| Compound | Symmetry | Functional | Result |
|---|---|---|---|
| Bi2MgMnO6 | R3, rhombohedral | r2SCAN+U | nearest neighbours (Mn–O) 1.90 Å; nearest neighbours (Mg–O) 2.01 Å; nearest neighbours (Bi–O) 2.31 Å |
| Li8PbO6 | R-3 | r²SCAN | nearest neighbours (Li–O) 1.87 Å; nearest neighbours (Pb–O) 2.19 Å |